Simulation summary

initially bare rutile GeO2(110), after adsorbing 2.8 HF per nm², 1.07 nm² cell by r2SCAN+rVV10 (remark: from a provisional projection; sensitive to the slab's thickness) -> bond-averaged F-Ge ICOHP for added F atoms with Ge coordination number 1 -6.78 eV, ICOBI-derived mean bond order of F–Ge bonds formed by added F having 1 Ge in the first coordination shell 0.56